DFT results

crystal	space group	system	theory	remark	result
monoclinic ZrO2	P21/c	Se on O's site, charge +3, spin 1/2, on the O site with 3 Zr at a mean 2.09 Å, about C1 symmetry, nucleus: O with 4 Zr at 2.12 to 2.31 Å, 2.94 Å from the atom with the most spin	PBEsol on HSE06 geometries	this charge is never the stable one	¹⁷O A_iso -4.71 MHz; electron–nuclear dipolar coupling constant T for ¹⁷O (A∥ = A_iso + 2T) -4.27 MHz; e²qQ/h for ¹⁷O -0.77 MHz; N↑ − N↓ in the atom's Voronoi cell 0.030 electrons
α-Al₂O₃	R3̄c	C_Al–Ca_Al complex, charge +1, spin 1/2, about C1 symmetry, nucleus: O with 3 Al at 1.78 to 1.94 Å, 2.2 Å from the atom with the most spin	PBEsol on HSE06 geometries	a lower, rearranged state exists	¹⁷O A_iso -49.5 MHz; electron–nuclear dipolar coupling constant T for ¹⁷O (A∥ = A_iso + 2T) -42.2 MHz; e²qQ/h for ¹⁷O 5.63 MHz; N↑ − N↓ in the atom's Voronoi cell 0.263 electrons
polar orthorhombic HfO₂	Pca2₁	point defect In_Hf, charge 0, spin 1/2, about C1 symmetry, nucleus: O with 3 Hf at 2.10 to 2.22 Å and 1 O at 2.32 Å, 2.32 Å from the atom with the most spin	r2SCAN on HSE06 geometries	a lower, rearranged state exists; the electron may be partly the host's own; in a test radical the isotropic part was over 25% off the all-electron value	¹⁷O A_iso -66.3 MHz; electron–nuclear dipolar coupling constant T for ¹⁷O (A∥ = A_iso + 2T) -62.8 MHz